Computed values

compound  space group  system  method  result
WNb3S7Se  P3m1, no. 156  at 6 GPa  GFN1-xTB (tight binding)  volume per atom 15.3 Å³ per atom
spinel Mg2VO4  -  +3.6% shear strain between [001] and [110]  DFT (LDA)  mean nearest-neighbour (NN) spacing 1.870 Å; shortest V nearest-neighbour distance 1.794 Å; largest V–ligand distance in the first coordination shell 1.806 Å